- Cs4MgGe3Cl12 (R3m): r2SCAN+rVV10 volume 28.4 Å³ per atom
- Cd5Si5Sb2As8 (I-4): r2SCAN, averaged at 300 K mean hole mass 0.32 mₑ
- BiB3S6 (#146): HSE computed band gap 3.06 eV
- cesium lanthanum tungsten oxide (CsLaW2O8) (#82): r²SCAN electronic permittivity by r2SCAN 3.57